First-principles data

Crystal; Space group; Case; Functional; Result
BaLa2SnOS; P4/nmm; -; DFT-PBEsol; formation energy per atom -1.98 eV atom⁻¹
Ag2AuIn3O6; C2/m; (31-1) surface; r²SCAN+rVV10; surface energy per unit area 0.96 J/m²
Ca2ZrSnN4; P2/c; -; r²SCAN+D3; "ρ 5.49 g/cm^3; formation energy ΔEcp relative to the most competing phases 51 meV/atom"
Cu3Si4O10(OH)2; P-1; -; r²SCAN+U+rVV10; formation energy per atom -2.14 eV atom⁻¹
K₂MgO₄Sn; Pc; -; hybrid DFT (HSE06); cell volume per atom 17.6 Å³/atom
BBa₆Mo₅O₂₃; P1̄; -; r²SCANh; formation energy per atom -2.69 eV atom⁻¹
BeO₇Si₃; Aem2; -; hybrid DFT (HSE06); cell volume per atom 12.3 Å³/atom
Au5In; R32; -; r²SCAN+rVV10; net spin moment 0.00 μB per atom
Ce₃La₆N₁₀; C2/m; -; DFT-PBEsol; "elastic shear modulus 51 GPa; Young modulus 133 GPa"
C₄Hf₃Sc; P2₁/m; -; DFT (r2SCAN); formation energy per atom -0.95 eV atom⁻¹
C₃SiTa₄(101̄0) surface; P6₃/mmc; -; DFT (r2SCAN); electron work function 3.74 eV
Y2Be2SiO7; C2/c; -; hybrid DFT (HSE06); calculated band gap Eg 5.76 eV